DFT results

Q: What does MACE-MPA-0 (machine-learned potential) give for NbTaLa2N4O2 (Pm)?
A: The Voigt–Reuss–Hill shear modulus is 85.20 GPa, the E_VRH is 215.9 GPa, the Poisson's ratio (Hill) is 0.267, the polycrystalline longitudinal sound velocity is 5.870 km s⁻¹, the v_t (polycrystal) is 3.309 km s⁻¹ and the Debye characteristic temperature from elastic data is 458.6 K.

Task: estimate the HSE06 result for Co4SiGe (Pmc21) (remark: doubtful: the cell isn't fully relaxed).
Answer: net magnetic moment μ 0.96 μB/atom

Q: What does PBEsol give for AgRh7 (Fm-3m) (ε_biax = +2.4% in the (001) plane)?
A: The density of states within about 0.2 eV of the Fermi energy is 1.611 states/eV per atom, the strain energy is 17.10 meV/atom and the average in-plane stress (tensile positive) is 7.751 GPa.

Q: What does AM05 give for Pd3MnTi4 (P4/mmm)?
A: The cell volume per atom is 14.5 Å3/atom.